Simulation summary

* dipolar dissociation (DD) channel e⁻ + ReOF4 → F⁻ + [ReOF3]⁺ + e⁻ (gas phase): r2SCAN-D4//ωB97X-D3(BJ) (remark: not checked against measurements) thermochemical threshold energy at 0 K 11.12 eV
* the gas-phase dissociative electron attachment e⁻ + HfF2(OH)2 → HfF(OH)2 + F⁻: PBE0-D3(BJ)//ωB97X-D3(BJ) (remark: not checked against measurements) thermochemical threshold energy at 0 K 3.54 eV
* dissociation of an isolated GaFI molecule into GaI and F⁻ upon capture of a free electron: r2SCAN-D4//ωB97X-D3(BJ) (remark: not checked against measurements) thermochemical threshold energy at 0 K 0.18 eV
* gas-phase dissociative ionization e⁻ + GeMe2Cl → GeMe2 + Cl⁺ + 2 e⁻: PBE0-D3(BJ)//ωB97X-D3(BJ) (remark: not checked against measurements; a structure keeps a stray imaginary mode) thermochemical threshold energy at 0 K 16.23 eV